Calculated properties

DFT-PBEsol run on TiPt₇ (space group #139) finished: bulk elastic modulus = 275 GPa
PET-MAD-S 1.6 (machine-learned potential) run on Ba₂Al₇Ge (space group #115), substitutional silicon impurity at the aluminum site (site 3 of 5), 1 of 28 replaced finished: substitution energy E_sub = -0.05 eV
DFT-r2SCAN run on ZrRu2Si2 (space group I4/mmm) finished: DOS near EF (about ±0.2 eV) = 0.339 states/eV per atom
DFT-PBEsol run on Ru3Ga2Al, (010) film, about 13 Å thick ({110} on the underlying cubic axes), with In for the outermost Ga finished: work function Φ = 4.45 eV
GFN1-xTB (tight binding) run on Ti₃V₂C₅ (space group #12) finished: arithmetic mean of the Voigt and Reuss shear moduli = 126.2 GPa, VRH Young's modulus = 324.7 GPa, VRH Poisson's ratio = 0.287, isotropic aggregate VP = 8.713 km s⁻¹, transverse sound velocity vt of the polycrystalline aggregate = 4.763 km s⁻¹, Debye temperature from elastic wave velocities = 756.8 K
DFT-r2SCAN run on Y3Co2Sn3 (space group P-1), Bi substituting for Sn (3-fold site), 1 in 12 finished: substitution energy E_sub = 0.57 eV
rVV10 run on Hf₂ZrNbS₈ (space group #6), neutral sulfur vacancy defect (site 1 of 8), 24-atom host supercell, chemical potentials taken from the elemental phases finished: formation enthalpy = 3.25 eV
DFT-r2SCAN run on InGa₄AlSb₆ (space group #3), neutral indium self-interstitial, 24-atom host supercell, chemical potentials taken from the elemental phases (remark: doubtful) finished: formation enthalpy = 2.25 eV